First-principles data

According to DFT-HSE06, a complex of a Ga-site vacancy and a Si-on-As substitution in GaAs (charge -1, spin 1/2, about Cs symmetry, nucleus: Ga with 4 As at 2.45 to 2.47 Å, 2.46 Å from the atom with the most spin, mean of 2 alike) (remark: this charge is never the stable one; the isotropic part lacks core polarization) has an isotropic hf interaction constant a of ⁶⁹Ga of -41.1 MHz and a b(⁶⁹Ga) (axial hf term, A∥ = a + 2b) of 5.67 MHz.
At the PBEsol on HSE06 geometries level, C on O's site next to Mg on Ga's site in beta-Ga2O3 (C2/m) (charge 0, spin 1/2, on the O site with 3 Ga at a mean 1.91 Å and the Ga site with 6 O at a mean 2.00 Å, about C1 symmetry, nucleus: Ga with 5 O at 1.97 to 2.08 Å and 1 C at 2.02 Å, 2.02 Å from the atom with the most spin) (remark: the isotropic part lacks core polarization) shows an isotropic hf interaction constant a of ⁶⁹Ga of -16.1 MHz and a b(⁶⁹Ga) (axial hf term, A∥ = a + 2b) of 6.66 MHz.
According to r2SCAN on HSE06 geometries, Fe on Ga's site next to Li on Ga's site in wurtzite GaN (P63mc) (charge -1, spin 3, about Cs symmetry, nucleus: Ga with 4 N at 1.92 to 1.95 Å, 5.23 Å from the atom with the most spin) (remark: a state with opposed spins is lower; not HSE06's ground state; the isotropic part lacks core polarization; in a test radical the isotropic part was over 25% off the all-electron value) has an isotropic hf interaction constant a of ⁶⁹Ga of -16.4 MHz and a b(⁶⁹Ga) (axial hf term, A∥ = a + 2b) of 0.42 MHz.
At the r2SCAN on HSE06 geometries level, a complex of a P-site vacancy and a N-on-P substitution in GaP (charge 0, spin 1/2, about C1 symmetry, nucleus: Ga with 4 P at 2.36 to 2.37 Å, 3.93 Å from the atom with the most spin) (remark: this charge is never the stable one; the isotropic part lacks core polarization; in a test radical the isotropic part was over 25% off the all-electron value) shows an isotropic hf interaction constant a of ⁶⁹Ga of 80.2 MHz and a b(⁶⁹Ga) (axial hf term, A∥ = a + 2b) of 4.62 MHz.
At the PBEsol on HSE06 geometries level, a Rh-on-Ga substitution in monoclinic InGaZnO4 (P2/m, monoclinic) (Ga and Zn ordered in rows, charge -1, spin 1/2, about Cs symmetry, nucleus: Ga with 5 O at 1.87 to 2.15 Å, 5.51 Å from the atom with the most spin) (remark: rough, as it's sensitive to the k-mesh; the isotropic part lacks core polarization) shows an isotropic hf interaction constant a of ⁶⁹Ga of 10.8 MHz and a b(⁶⁹Ga) (axial hf term, A∥ = a + 2b) of 0.57 MHz.